When a Ni2GeSi(111) slab in P21/m, monoclinic (nonmagnetic calculation) is calculated with r²SCAN+rVV10, the E_vac − E_F is 4.73 eV.
When PtSnSb in P2/m, monoclinic is calculated with DFT (r2SCAN), the shear modulus G is 36 GPa and the Young's modulus is 97 GPa.
We ran r²SCAN+rVV10 on a BeSiSb2(211) slab in I-42d, tetragonal (remark: may be polar) and found that its surface energy σ is 1.01 J m-2.
When MgHg7Zn8S16 in P1, triclinic is calculated with r²SCANh, the theoretical E_gap is 1.65 eV.
We ran HSEsol on Ag2CdSnSe2S2 in C2, monoclinic and found that its net magnetic moment μ is 0.00 μB/atom.
When Co3RuO8 in Immm, orthorhombic is calculated with DFT (r2SCAN), the net magnetic moment μ is 0.09 μB/atom.
When monoclinic tantalum trisulfide is calculated with r²SCAN+rVV10, the shear modulus G is 32 GPa and the Young's modulus is 79 GPa. Experimentally, TaS3 (orthorhombic, C2221) has a Young's modulus of 350 GPa (298 K, along chain axis, vibrating reed).
When Co11RhGa24 in I4/mmm, tetragonal is calculated with DFT (r2SCAN), the ΔE_f is -0.23 eV atom⁻¹.